RuCrAs₂ [Pmc2₁], same cell size and shape as CrFeAs₂ by SCAN → net spin moment 0.64 μB/atom
Ru₄GeSi [P-6m2] by DFT (PBEsol) → net spin moment 0.17 μB/atom